Calculated properties

At the PET-OMat-S+D3(BJ) (machine-learned potential) level, Bi4AsSe4Br (space group C2/m, No. 12) shows an E_f of -0.3 eV per atom.
At the PET-OMAD-S (machine-learned potential) level, B12P6As3BiSb2 (space group Pm, No. 6) shows an E_f of 0.0 eV per atom.